* SnS-type monolayer of Pb2STe (Pb and S above, Pb and Te below), coherent polarization reversal at fixed lattice: HSE06 on r2SCAN+rVV10 geometries (remark: not checked against measurements; not at this method's own saddle) switching barrier 43.60 meV per 4-atom cell